{"compound": "beta-CuCl", "system": "(11-20)-oriented surface, 3.7 Å film", "method": "PBE+D3(BJ)", "calculated E_g (direct) [eV]": 1.687, "experimental value": "bulk CuCl (γ, F-43m): band gap = 3.39 eV"}
{"compound": "double perovskite Cs2AgInF6", "system": "(110)-oriented surface, 12.7 Å film", "method": "HSE06@PBE", "calculated E_g (direct) [eV]": 4.166}
{"compound": "ordered Hf0.5Zr0.5O2", "space_group": "Pc", "system": "(010)-oriented surface, 15.7 Å film", "method": "HSE06@PBE", "calculated E_g (direct) [eV]": 5.654}
{"compound": "SnGeSe2", "space_group": "Pmc21", "system": "sheet, 3 layers", "method": "rev-vdW-DF2", "calculated E_g (direct) [eV]": 0.645}